formula	symmetry	observed	functional	remark	formation energy [eV/atom]
Li2SiF6	P-31m	Li2SiF6 (P321): formation enthalpy -704.4 kcal/mol (298 K)	LDA	doubtful: it includes the strain energy of another functional's geometry	-3.37
SrBaNBr	R-3m	-	r2SCAN+D3(BJ)	doubtful: it includes the strain energy of another functional's geometry	-1.60
B4P2NSb	P-4m2	-	HSE06	-	0.08
Ca2Ga3Al	Cm	-	BEEF-vdW	-	-0.44
Ti2Co3Al	R-3m	-	TPSS	doubtful: it includes the strain energy of another functional's geometry	-0.39
RbTlHgS2	P2/c	-	LDA	doubtful: it includes the strain energy of another functional's geometry	-0.54
OsRuFe2P8	C2/m	-	HSE06	-	-0.51
Ti2PtN	R-3m	-	PBEsol	-	-1.39
Sr3BN3	P4/mmm	-	PET-MAD-S 1.6 (machine-learned potential)	-	-1.16
AlVO4	F-43m	-	r2SCAN+D3(BJ)-ATM	-	-2.79
BaAgCuSi	R3m	-	MS-B86bl	-	-0.18
SrSn4Se2S3	Immm	-	PBEsol	-	-0.77
Ta2AuAl	Cmm2	-	r²SCAN	-	-0.18
Ti4TaAg3Al2	P4mm	-	r²SCAN	-	-0.09
BaSrRhNiO6	F-43m	-	HSE06	-	-1.65
Ca2Zn2S3Se	Pm	-	PBEsol	-	-1.31